| Compound | System | Functional | Remark | Bader charge of Ta (ground state) [e] | Bader charge of Ta (with the core hole, counting its charge) [e] |
|---|---|---|---|---|---|
| pristine tantalum (110) substrate | surface Ta atom (bonded to 10 Ta, and to 2 Cl and Mo of the adsorbate; 0.1 Å above the adsorbate-free surface's top heavy atom; one of 2 alike) beside intact adsorbed MoCl5, adsorbed at a surface density of 0.81 × 10¹⁴ per cm² | r²SCAN on r²SCAN+rVV10 geometries | at best metastable, as a reacted form is lower | 0.32 | -0.38 |